As-doped IrSi(001)/Si(111) interface (As on Si site), 0.65×10¹⁴ atoms/cm² / r²SCAN (remark: the contact is strongly strained; an idealized interface; this method failed its lab check) / impurity energy at the interface relative to the Si interior -0.65 eV / energy to transfer the dopant from the IrSi interior to the interface -1.05 eV
Ba3Nb2O8(0001)/MnPS3(001) interface / r2SCAN+rVV10 with HSE06 band edges / valence band discontinuity ΔEv (positive if higher in Ba3Nb2O8) 0.89 eV / conduction band discontinuity ΔEc (positive if higher in Ba3Nb2O8) 4.10 eV
P63/mmc La(0001) on Pmmn Cu3Al(001) / r2SCAN+rVV10 / work of separation 2.49 J m-2 / shortest film–substrate distance 2.74 Å / work function difference (La minus Cu3Al) -1.47 eV
a-Sc0.7Zr0.3O1.65/GaN / dielectric-dependent PBE0 (remark: a learned potential made the glass) / theoretical electronic band gap of the insulating layer 5.825 eV
tetragonal HfO2(101)/1L-MoTe2 stack / r2SCAN+rVV10 (remark: this method missed its lab check) / out-of-plane ε∞ of the film 4.77
Cmcm TaB(111) on P3121 Te(10-10) / r2SCAN+rVV10 (remark: this method failed a lab check: work of separation) / work of separation 2.04 J m-2
Mo0.5W0.5S2 on MoS2 / r2SCAN+rVV10 with HSE06 band edges (remark: this method failed a lab check: barrier for holes) / valence band discontinuity ΔEv (positive if higher in MoS2) -0.184 eV
In(101) in contact with B-terminated TiB2(0001) / r2SCAN+rVV10 / work of separation 2.30 J m-2 / work of adhesion (limited to the metal's work of cohesion) 1.03 J m-2 / contact angle (CA) 0 degrees / interface distance d_int 2.21 Å
IrTe2/1L-GaS / r2SCAN+rVV10 with HSE06 band edges (remark: this method failed a lab check: a barrier's change between two contacts, against spectra) / electron injection barrier 1.249 eV / hole injection barrier 2.025 eV
bilayer with HfSSe on top of MoSeTe / r2SCAN+rVV10 (remark: unreliable, as it has next to no gap) / areal binding energy 15.83 meV/Å² / vertical distance between the layers 3.673 Å / interface dipole barrier 0.156 eV
interface between MoNi3 and BAs(001) / r²SCAN / interfacial energy 1.22 J m-2
a-Al0.6Mg0.4O0.95N0.24/GaN / r2SCAN with hybrid band edges (remark: a learned potential made the glass) / valence band discontinuity ΔEv (positive if higher in GaN) 0.493 eV
ZnGa2O4(110)/FeCo(110) stack / r2SCAN+rVV10 (remark: an idealized interface; this method failed its lab check) / inverse interfacial capacitance density in the static limit -1.3 m²/F / relaxed-ion EOT penalty -0.5 Å
Ni(111)/Mg4Ta2O9(0001) stack / r2SCAN+rVV10 / shortest film–substrate distance 2.74 Å / potential step due to the interface dipole 1.05 eV
CuAlSe2(110)/BeTe(110) interface / r2SCAN+rVV10 (remark: this method missed its lab check) / conduction band discontinuity ΔEc (positive if higher in CuAlSe2) -0.65 eV
Pm-3m TbMg(100) on R-3m CuRhO2(01-12) / r2SCAN+rVV10 (remark: this method failed a lab check: work of separation) / work of separation 3.87 J m-2
As2Te3(100)/SnF4(001) interface / r2SCAN+rVV10 with HSE06 band edges / valence band discontinuity ΔEv (positive if higher in As2Te3) 5.50 eV / conduction band discontinuity ΔEc (positive if higher in As2Te3) 0.62 eV
PbHfO3–Ba0.5Sr0.5ZrO3 heterointerface, (001) orientation, at the in-plane lattice constant of Ba0.5Sr0.5ZrO3 / a dielectric-dependent hybrid+SOC (remark: this method failed a lab check: barrier for electrons) / conduction band discontinuity ΔEc (positive if higher in Ba0.5Sr0.5ZrO3) 1.293 eV
TaB(111)/GaGeTe(0001) stack / r2SCAN+rVV10 (remark: this method failed a lab check: work of separation) / work of separation 0.89 J m-2
Os(0001) in contact with SnO2(110) / r2SCAN+rVV10 (remark: this method failed a lab check: a work of adhesion's change between two substrates) / work of separation 2.06 J m-2 / work of adhesion (limited to the metal's work of cohesion) 2.06 J m-2 / contact angle (CA) 116 degrees
interface between MoN and GaN(000-1) / r2SCAN with HSE06 band edges (remark: this method failed its lab check) / electron injection barrier 1.38 eV / hole injection barrier 1.77 eV
Au3Fe/a-HfO2 stack / r²SCAN (remark: a learned potential made the glass) / work function Φ of the detached electrode 4.922 eV / unrelaxed W_sep 0.723 J m-2
La in place of Ti at the interface of C49-TiSi2(010) on Si(001), 1.69×10¹⁴ per cm² / HSE06 (remark: a lone dopant may differ; an idealized interface; the same calculation in r2SCAN failed its lab check) / n-type Schottky barrier ΦBn 0.49 eV / p-type Schottky barrier height 0.66 eV
ZnGeN2(100)/monoclinic HfO2(10-1) interface / r2SCAN+rVV10 with HSE06 band edges / valence band discontinuity ΔEv (positive if higher in ZnGeN2) 0.84 eV / conduction band discontinuity ΔEc (positive if higher in ZnGeN2) -1.56 eV
Ga2AsP(100) [zincblende (110)]/AlAs(110) interface / HSE06 (remark: not checked against measurements) / valence band discontinuity ΔEv (positive if higher in Ga2AsP) 0.32 eV / conduction band discontinuity ΔEc (positive if higher in Ga2AsP) 0.11 eV
CuAu(101) in contact with C49-type TiSi2(001) / r2SCAN+rVV10 / work of separation 2.67 J m-2 / work of adhesion (limited to the metal's work of cohesion) 2.67 J m-2 / interface distance d_int 2.02 Å
P4/mmm BaNb4O6(001) on Fm-3m KBr(100) / r2SCAN+rVV10 (remark: this method failed a lab check: work of separation) / work of separation 0.45 J m-2
TaPd3 on 3C-SiC(001) / r2SCAN with HSE06 band edges (remark: this method failed its lab check) / electron injection barrier 0.74 eV / hole injection barrier 1.48 eV
InGaP2(100) [zincblende (110)]/PbSe(100) interface / r2SCAN+rVV10 with HSE06 band edges / valence band discontinuity ΔEv (positive if higher in InGaP2) -0.35 eV
interface between Ni3Si and Si(100), with segregated S / r2SCAN with HSE06 band edges (remark: this method failed its lab check) / electron injection barrier 0.30 eV / hole injection barrier 0.81 eV
ferroelectric orthorhombic HfO2(100)/NiSi(001) stack / r2SCAN+rVV10 (remark: an idealized interface; this method failed its lab check) / inverse interfacial capacitance density in the static limit 0.4 m²/F / relaxed-ion EOT penalty 0.2 Å
Ti on O-terminated diamond(110) / r²SCAN / interfacial energy -4.92 J m-2